DFT results

We ran PET-OMAD-S+D3(BJ) (machine-learned potential) on ZrTiSnS6 (R-3) (R-3 ordering, 0% unlike pairs) (remark: doubtful: it relaxed to a cell whose proportions differ from the given one's by over 8%) and found that its formation energy is -1.20 eV/atom.
We ran PET-OMat-S (machine-learned potential) on Y2Hf3ZrRh6 (I4mm) and found that its shear modulus (Hill average) is 40.42 GPa, its Young's modulus (Hill average) is 110.2 GPa, its elastic constant C11 is 198.8 GPa, its elastic constant C12 is 94.69 GPa, its elastic constant C13 is 105.0 GPa and its elastic constant C33 is 208.2 GPa.